Calculated properties

Ru (0001), bare, reaction C7H18NSi* + H2 → SiMe3(NEt2) + H* at a full inhibitor layer of (diethylamino)trimethylsilane (bound by SiMe3(NEt2) → SiC7H18N* + ½ H2; 1.9 per nm²), 1.57 nm² cell by optB88-vdW//r2SCAN+rVV10 (remark: r2SCAN+rVV10 missed its lab check on layers' densities and losses; other bonds change too) -> E(separated products) − E(separated reactants) 0.59 eV, energy of desorption of the volatile product 1.07 eV
hydroxylated monoclinic HfO2(-111), with 2.3 terminal OH and 2.3 bridging OH per nm², reaction HfCp(NMe2)3 → Hf(C5H5)(NMe2)2* + NMe2* (HfCp(NMe2)3 = (cyclopentadienyl)tris(dimethylamido)hafnium), 1.31 nm² cell by rev-vdW-DF2//r2SCAN+rVV10 (remark: not checked against measurements) -> adsorbed-product state energy with respect to the isolated reactants (with annealing of the surface) -1.84 eV
W (110), bare, reaction HfCpCl3 → Hf(C5H5)Cl2* + Cl* (HfCpCl3 = trichloro(cyclopentadienyl)hafnium) at a full inhibitor layer of butanethiol (bound by BuSH → C4H9S* + ½ H2; 6.1 per nm²), less one molecule per cell,, 1.48 nm² cell by r2SCAN+rVV10 (remark: not checked against measurements; the inhibitors move aside, over an unknown barrier; the reference layer relaxed to a lower form) -> reaction energy to the adsorbed products, relative to the separated reactants 1.04 eV
amorphous WO3, OH coverage 4.1 nm⁻² (native WOx model), reaction O-H* + HfCl4 → O-HfCl3* + HCl at a full inhibitor layer of trimethoxy(propyl)silane (bound by Si(nPr)(OMe)3 + H* → SiC5H13O2* + CH4O; 2.0 per nm²), 1.46 nm² cell by ωB97M-V//r2SCAN+rVV10 (remark: not checked against measurements; one patch of a glass that a learned potential made) -> reaction energy to the adsorbed products, relative to the separated reactants -0.80 eV, E(separated products) − E(separated reactants) -0.54 eV
Pt (111), bare, reaction Ru(cymene)(chd) → Ru(chd)* + cymene* (Ru(cymene)(chd) = (1,3-cyclohexadiene)(p-cymene)ruthenium), 1.07 nm² cell by RPBE//r2SCAN+rVV10 (remark: not checked against measurements; its electronic state is in doubt) -> reaction energy to the adsorbed products, relative to the separated reactants 0.47 eV
bare Cu(111), reaction [C2H3O2]* + CoCp(CO)2 → [C2H3O2]Co(C5H5)(CO)* + CO (CoCp(CO)2 = dicarbonyl(cyclopentadienyl)cobalt) at a full inhibitor layer of acetic acid (bound by AcOH → C2H3O2* + ½ H2; 6.7 per nm²), 1.48 nm² cell by rev-vdW-DF2//r2SCAN+rVV10 (remark: not checked against measurements) -> reaction energy to the adsorbed products, relative to the separated reactants 1.27 eV, E(separated products) − E(separated reactants) 1.39 eV
Mo (110), bare, reaction AlCl3 → AlCl* + Cl* + Cl* (in which further bonds part too), 1.12 nm² cell by rev-vdW-DF2//r2SCAN+rVV10 (remark: not checked against measurements; other bonds change too) -> reaction energy to the adsorbed products, relative to the separated reactants -3.55 eV
clean (100)-oriented TiN surface, reaction Ru(tmm)(CO)3 → Ru(tmm)(CO)2* + CO* (Ru(tmm)(CO)3 = tricarbonyl(trimethylenemethane)ruthenium) at a full inhibitor layer of 1,3-dimethylimidazol-2-ylidene (bound by IMe → C5H7N2* + ½ H2; 3.4 per nm²), less one molecule per cell,, 1.78 nm² cell by r2SCAN+rVV10 (remark: not checked against measurements; its electronic state is in doubt) -> reaction energy to the adsorbed products, relative to the separated reactants -0.15 eV
dried a-SiO2 with strained, exposed Si sites and 1.4 free OH/nm², reaction O-H* + Hf(MeCp)2Me(OMe) → O-Hf(MeCp)2Me* + MeOH (Hf(MeCp)2Me(OMe) = methoxo(methyl)bis(methylcyclopentadienyl)hafnium), 1.45 nm² cell by rev-vdW-DF2//r2SCAN+rVV10 (remark: not checked against measurements; one patch of a glass that a learned potential made; the gaseous product is hardly bound there; the slab has a lower form) -> reaction energy to the adsorbed products, relative to the separated reactants -0.79 eV
bare cubic TaN(100), distorted, reaction C2H3O2* → CH3* + CO2 at a full inhibitor layer of acetic acid (bound by AcOH → C2H3O2* + ½ H2; 5.2 per nm²), 1.54 nm² cell by RPBE//r2SCAN+rVV10 (remark: r2SCAN+rVV10 missed its lab check on layers' densities and losses; the ideal slab's distortion is peculiar to this cell) -> heat of reaction at the DFT energy level (ΔE), to adsorbed products 2.09 eV
bare W-terminated WC(0001), reaction Ru(dmbd)(CO)3 → Ru(dmbd)(CO)2* + CO* (Ru(dmbd)(CO)3 = tricarbonyl(2,3-dimethylbutadiene)ruthenium), 0.88 nm² cell by rev-vdW-DF2//r2SCAN+rVV10 (remark: not checked against measurements; other bonds change too) -> adsorbed-product state energy with respect to the isolated reactants (with annealing of the surface) -4.94 eV
bare Ir(111), reaction Ru(EtCp)2 → Ru(EtCp)* + EtCp* (Ru(EtCp)2 = bis(ethylcyclopentadienyl)ruthenium) at a full inhibitor layer of (dimethylamino)trimethylsilane (bound by SiMe3(NMe2) → SiC5H14N* + ½ H2; 1.9 per nm²), less one molecule per cell,, 1.59 nm² cell by optB88-vdW//r2SCAN+rVV10 (remark: not checked against measurements) -> reaction energy to the adsorbed products, relative to the separated reactants -1.61 eV
Si0.5Ge0.5(100):OH,H with OH on Si and H on Ge in each dimer, alternating sides along the row, reaction Ge-H* + MoO2Cl2 → Ge-MoO2Cl* + HCl, 1.22 nm² cell by optB88-vdW//r2SCAN+rVV10 (remark: not checked against measurements; one random arrangement of the alloy) -> reaction energy including product desorption, relative to the separated reactants, with the surface annealed -0.07 eV
(NH2 + H)/Si(100)-(2×1) (1 NH2 and 1 H per dimer, all NH2 on the same side of the row), reaction [C4H9S]* + Ru(EtCp)2 → EtCp* + [C4H9S]Ru(EtCp) (Ru(EtCp)2 = bis(ethylcyclopentadienyl)ruthenium) at a full inhibitor layer of butanethiol (bound by BuSH + NH2* → C4H9S* + NH3; 3.4 per nm²), less one molecule per cell,, 1.18 nm² cell by rev-vdW-DF2//r2SCAN+rVV10 (remark: not checked against measurements) -> E(separated products) − E(separated reactants) 2.28 eV
disordered RuO2/Ru(0001) with 3.8 OH nm⁻², a stand-in for ruthenium's native oxide, reaction CoCp2 → C10H9Co* + H* (by C-H scission, and then H2O leaves to the gas, taking the surface's OH with it; CoCp2 = bis(cyclopentadienyl)cobalt), 1.57 nm² cell by r2SCAN+rVV10 (remark: not checked against measurements; one patch of a glass that a learned potential made) -> reaction energy to the adsorbed products, relative to the separated reactants -1.54 eV, E(separated products) − E(separated reactants) -1.26 eV, energy of desorption of the volatile product 0.28 eV
amorphous MoO3 with 4.1 OH per nm² (a model of molybdenum's native oxide), reaction Ru(EtCp)2 → C14H17Ru* + H* (by C-H scission; Ru(EtCp)2 = bis(ethylcyclopentadienyl)ruthenium) at a full inhibitor layer of bis(dimethylamino)dimethylsilane (bound by SiMe2(NMe2)2 + H* → SiC4H12N* + C2H7N; 2.0 per nm²), 1.46 nm² cell by optB88-vdW//r2SCAN+rVV10 (remark: not checked against measurements; its electronic state is in doubt; one patch of a glass that a learned potential made) -> reaction energy to the adsorbed products, relative to the separated reactants -0.45 eV